Simulation summary

SrCaSb (I4/mmm, No. 139), element: F; r2SCAN; computed band gap after filling with fluorine: 1.58 eV